[r2SCAN+rVV10] bismuth selenide (Bi5Se8) (#216): spectral reflectance R(λ) at 450 nm = 45 %, spectral reflectance R(λ) at 550 nm = 37 %, spectral reflectance R(λ) at 633 nm = 36 %, spectral reflectance R(λ) at 650 nm = 35 %
[DFT-r2SCAN] neodymium rhodium boride (NdRh3B2) (#191): spectral reflectance R(λ) at 450 nm = 45 %, spectral reflectance R(λ) at 550 nm = 50 %, spectral reflectance R(λ) at 633 nm = 58 %, spectral reflectance R(λ) at 650 nm = 59 %
[DFT-r2SCAN] SrPtGa intermetallic (#62): spectral reflectance R(λ) at 450 nm = 44 %, spectral reflectance R(λ) at 550 nm = 50 %, spectral reflectance R(λ) at 633 nm = 47 %, spectral reflectance R(λ) at 650 nm = 47 %
[DFT-r2SCAN] CaZn11Ga (C2/m): spectral reflectance R(λ) at 450 nm = 76 %, spectral reflectance R(λ) at 550 nm = 76 %, spectral reflectance R(λ) at 633 nm = 75 %, spectral reflectance R(λ) at 650 nm = 75 %